ZnTaO₃F (P1̄) was studied in r2SCAN, where its frequency of the strongest IR mode equals 570 cm⁻¹, its maximum IR mode intensity equals 1310 km/mol, its total infrared absorption intensity equals 4859 km/mol and its frequency of the highest polar LO mode equals 1015 cm⁻¹.

Within r²SCAN+rVV10 and r²SCAN, BaCuPS₄ (I4̄) is found to have a frequency of the strongest IR mode of 515 cm⁻¹, a maximum IR mode intensity of 1010 km/mol, a total infrared absorption intensity of 1975 km/mol and a frequency of the highest polar LO mode of 541 cm⁻¹.

Within r²SCAN and HSE06, Gd₃WO₆(BO₃) (P6₃) is found to have a frequency of the strongest IR mode of 1328 cm⁻¹, a maximum IR mode intensity of 2435 km/mol, a total infrared absorption intensity of 13358 km/mol and a frequency of the highest polar LO mode of 1367 cm⁻¹.

Within PBEsol+U, CaV3O8 (C2/m) is found to have a frequency of the strongest IR mode of 682 cm⁻¹, a maximum IR mode intensity of 4034 km/mol, a total infrared absorption intensity of 18933 km/mol and a frequency of the highest polar LO mode of 997 cm⁻¹.

MgBeSi₂P₄ (I4̄) was studied in r2SCAN, where its frequency of the strongest IR mode equals 496 cm⁻¹, its maximum IR mode intensity equals 2093 km/mol, its total infrared absorption intensity equals 3581 km/mol and its frequency of the highest polar LO mode equals 543 cm⁻¹.

GaV₃O₉ (C2/c) was studied in r2SCAN, where its frequency of the strongest IR mode equals 789 cm⁻¹, its maximum IR mode intensity equals 3304 km/mol, its total infrared absorption intensity equals 17032 km/mol and its frequency of the highest polar LO mode equals 1054 cm⁻¹.

AgIn₅Te₈ (P4̄2m) was studied in r²SCAN+rVV10 and r²SCAN, where its frequency of the strongest IR mode equals 171 cm⁻¹, its maximum IR mode intensity equals 469 km/mol, its total infrared absorption intensity equals 1780 km/mol and its frequency of the highest polar LO mode equals 191 cm⁻¹.

Within r²SCAN and HSE06, AgGeTeO₆ (C2/c) is found to have a frequency of the strongest IR mode of 550 cm⁻¹, a maximum IR mode intensity of 1396 km/mol, a total infrared absorption intensity of 6346 km/mol and a frequency of the highest polar LO mode of 732 cm⁻¹.

PdAs₂O₆ (P3̄1m) was studied in PBEsol+U, where its frequency of the strongest IR mode equals 530 cm⁻¹, its maximum IR mode intensity equals 3592 km/mol, its total infrared absorption intensity equals 6451 km/mol and its frequency of the highest polar LO mode equals 708 cm⁻¹.

Mn₂Ga₂S₅ (P3̄m1) was studied in r²SCAN+rVV10 and PBEsol+U, where its frequency of the strongest IR mode equals 279 cm⁻¹, its maximum IR mode intensity equals 1002 km/mol, its total infrared absorption intensity equals 2949 km/mol and its frequency of the highest polar LO mode equals 448 cm⁻¹.

Ca₆SnO₈ (Fm3̄m) was studied in r2SCAN, where its frequency of the strongest IR mode equals 305 cm⁻¹, its maximum IR mode intensity equals 5528 km/mol, its total infrared absorption intensity equals 9727 km/mol and its frequency of the highest polar LO mode equals 583 cm⁻¹.

CoMnO4 (Pmc21) was studied in r²SCAN+U+rVV10 and HSE06, where its frequency of the strongest IR mode equals 519 cm⁻¹, its maximum IR mode intensity equals 1832 km/mol, its total infrared absorption intensity equals 5493 km/mol and its frequency of the highest polar LO mode equals 724 cm⁻¹.

Ta₂O₅ (Pbam) was studied in r2SCAN, where its frequency of the strongest IR mode equals 624 cm⁻¹, its maximum IR mode intensity equals 3407 km/mol, its total infrared absorption intensity equals 11430 km/mol and its frequency of the highest polar LO mode equals 1025 cm⁻¹.

Within r2SCAN, La₂AgInS₅ (Cmc2₁) is found to have a frequency of the strongest IR mode of 172 cm⁻¹, a maximum IR mode intensity of 801 km/mol, a total infrared absorption intensity of 4368 km/mol and a frequency of the highest polar LO mode of 342 cm⁻¹.

Within r²SCAN+U and HSE06, Fe-langasite Sr₃Fe₃SbSi₂O₁₄ is found to have a frequency of the strongest IR mode of 852 cm⁻¹, a maximum IR mode intensity of 2755 km/mol, a total infrared absorption intensity of 16616 km/mol and a frequency of the highest polar LO mode of 1016 cm⁻¹.

Within PBEsol+U, CoAl2O4 (Fd-3m) is found to have a frequency of the strongest IR mode of 477 cm⁻¹, a maximum IR mode intensity of 3371 km/mol, a total infrared absorption intensity of 5232 km/mol and a frequency of the highest polar LO mode of 800 cm⁻¹.